Simulation summary

We ran r²SCAN+rVV10 on rhombohedral Y3In3TiTe8 (No. 166) and found that its energy of formation is -1.0 eV/atom.

When cubic Ba3SiO (No. 221) is calculated with r²SCAN+rVV10, the energy of formation is -1.4 eV/atom.

When orthorhombic GeTeCl2 (No. 52) is calculated with r²SCAN+rVV10, the energy of formation is -0.7 eV/atom.

We ran r²SCAN on tetragonal MgNi2B2 (No. 139) and found that its energy of formation is -0.3 eV/atom.

We ran r²SCAN on tetragonal TlBa2PuF8 (No. 119) and found that its energy of formation is -3.8 eV/atom.

When monoclinic ordered Mg0.25Zn0.75WO4 (No. 3) is calculated with r²SCAN, the energy of formation is -2.3 eV/atom.

When monoclinic CaB2N2H10 (No. 5) is calculated with r²SCAN+rVV10, the energy of formation is -0.5 eV/atom.

We ran r²SCAN on Mg2RhIn2 (I41/amd) and found that its energy of formation is -0.3 eV/atom.

When monoclinic KIn2WF8 (No. 12) is calculated with r²SCAN+U, the energy of formation is -2.5 eV/atom.

We ran r²SCAN+U on FeVO4 (Imma) and found that its energy of formation is -2.0 eV/atom. Experimentally, FeVO4 (P-1) has a formation enthalpy of -277.72 kcal/mol, or -2.0072 eV/atom (298 K).

We ran r²SCAN on tetragonal YFeCuGe2 (No. 119) and found that its energy of formation is -0.5 eV/atom.

We ran r²SCAN on cubic ZrCoPdZn (No. 216) and found that its energy of formation is -0.4 eV/atom.

We ran r²SCAN on La2MnO2Se2 (P-4m2) and found that its energy of formation is -2.7 eV/atom.

When Li2Cu2F5 (P-1) is calculated with r²SCAN+U, the energy of formation is -2.2 eV/atom.

We ran r²SCAN on Sm2Ni3Si5 (Ibam) and found that its energy of formation is -0.8 eV/atom.

We ran r²SCAN on orthorhombic Ni3CuGe (No. 63) and found that its energy of formation is -0.1 eV/atom.

We ran r²SCAN on Zr2PtSi2 (C2/m) and found that its energy of formation is -1.1 eV/atom.

We ran r²SCAN on tetragonal TiCuSi2 (No. 129) and found that its energy of formation is -0.4 eV/atom.

We ran r²SCAN on monoclinic Y2Ta4Al3C3 (No. 15) and found that its energy of formation is -0.7 eV/atom.

We ran r²SCAN+rVV10 on C4H16Cl2N2O10 (P21/c) and found that its energy of formation is -0.4 eV/atom.

We ran r²SCAN on orthorhombic Ca3Au2Zn9 (No. 71) and found that its energy of formation is -0.4 eV/atom.

When triclinic C9H6N2O5 (No. 2) is calculated with r²SCAN+rVV10, the energy of formation is -0.4 eV/atom.

When tetragonal W5RhIr4 (No. 123) is calculated with r²SCAN, the energy of formation is -0.3 eV/atom.

We ran r²SCAN on orthorhombic YNiGe3 (No. 65) and found that its energy of formation is -0.6 eV/atom.

We ran r²SCAN+rVV10 on monoclinic Rb3Ce2ZrS6 (No. 12) and found that its energy of formation is -2.0 eV/atom.

We ran r²SCAN on hexagonal ZrFe3 (No. 194) and found that its energy of formation is -0.1 eV/atom.

We ran r²SCAN on tetragonal Ti5AuGa2 (No. 140) and found that its energy of formation is -0.4 eV/atom.

We ran r²SCAN+rVV10 on orthorhombic CsK2PuCl5 (No. 71) and found that its energy of formation is -2.2 eV/atom.

When orthorhombic Co3Si (No. 62) is calculated with r²SCAN, the energy of formation is -0.1 eV/atom.

When monoclinic ordered Sr3BiSb0.5P0.5 (No. 14) is calculated with r²SCAN+rVV10, the energy of formation is -1.2 eV/atom.

When trigonal NaLi2GdBi2 (No. 164) is calculated with r²SCAN, the energy of formation is -0.8 eV/atom.

We ran r²SCAN on tetragonal VPd2Pt (No. 139) and found that its energy of formation is -0.4 eV/atom.